| Compound | Theory | net atoms-in-molecules (AIM) charge of the adsorbate [e] | Δφ on adsorption at 1.35 nm² per adsorbate [eV] | Highest harmonic vibrational frequency of the adsorbate [cm⁻¹] |
|---|---|---|---|---|
| CCHCHCHCH(C)O adsorbed on the Ru (101̄5) facet | rev-vdW-DF2 | -1.54 | -0.24 | 3028 |